First-principles data

Within PBEsol ΔSCF on r2SCAN+rVV10 geometries, a Cl atom (bonded to Si and Co of the surface) of reacted HfCl4 (split into Cl3Hf (on Co and Si) and Cl (on Co and Si)) on bare CoSi2(111), ending in a Si-Co-Si trilayer (coverage 0.91 per nm²) (remark: its lab check passed, but had no case like this; other products may be lower) is found to have a core-level Cl 2p3/2 binding energy (from the Fermi level, calibrated to one measured line) of 198.92 eV.